Calculated properties

F on O's site in amorphous InGaZnO4 (cooled at 3 K/ps), charge -1, as a fluoride ion, with two electrons trapped near it, with F bonded to In at 2.16 Å, In at 2.19 Å, In at 2.47 Å by DFT (r2SCAN) (remark: a learned potential made the glass; in a larger cell the conduction band may take its electrons) -> highest harmonic wavenumber of the defect's atoms, with the host held 379 cm-1, Bader charge of that F -0.81 e